Calculated properties

Crystal & System & Method & Remark & Infrared intensity per cell, sum of the two in-plane polarizations [km/mol] \\
\hline
low-cristobalite SiO$_{2}$(101) (single-silanol coverage: 4.9 nm⁻²) & band of the bend of CH bonded to two C and Hf (mixed with the C-C stretch of CH bonded to two C and Hf; the 4th highest in wavenumber of 6 such; 2 modes per cell) at the reacting site after the step O-H* + HfCp(NMe2)3 → O-Hf(C5H5)(NMe2)2* + HNMe2, cell area 1.6 nm² & DFT-PBEsol & not checked against measurements; the product may have lower forms; rough, from few k-points & 53 \\